DFT results

Compound & Space group & System & Theory & Remark & Work function φ [eV] \\
\hline
orthorhombic Ni3Mo(100) surface & Pmmn, #59 & thickness t = 8.5 Å & DFT-PBE & - & 4.98 \\
CuO & - & (101) film, about 8 Å thick, with S for the outermost O & AM05 & - & 5.32 \\
monoclinic NiPdSi2(001) surface & P21, #4 & thickness t = 13.9 Å & DFT-PBE & - & 4.67 \\
monoclinic nickel trialuminide(010) surface & C2/m, #12 & thickness t = 8.3 Å & DFT-PBEsol & - & 4.35 \\
trigonal HfTi2CN2(10-10) surface & P-3m1, #164 & thickness t = 5.3 Å & DFT (LDA) & - & 4.16 \\
Zr2Fe & I4/mcm & (101) surface, 10.4 Å film & BLYP & - & 2.83 \\
orthorhombic FeCo(010) surface & Cmmm, #65 & thickness t = 16.2 Å & DFT-PBE & - & 4.88 \\
Ni2Pt & - & (001) surface slab, ~12 Å slab cut parallel to {110} of the cubic parent structure, with Ru occupying the outermost Ni sites & DFT-r2SCAN & doubtful & 4.54 \\